r2SCAN+U predicts that the lithium cobalt fluoride LiCo2F6 (P1, #1) has a formation energy of -2.4 eV per atom.
r2SCAN+rVV10 gives RbBiZrS4 (Pnma) a calculated direct gap Eg^dir of 1.68 eV.
r2SCAN+rVV10 gives ClGdO5Te2 (I4/mmm, #139) a maximum local moment m_max of 6.93 μ_B, a saturation magnetic polarisation Js of 0.00 T and a lowest energy among non-FM spin configurations, referenced to FM of -1 meV per magnetic atom.
r2SCAN+U gives Fe2H3MnO10Sn2 (Pmn21, #31) a calculated bandgap of 1.3 eV.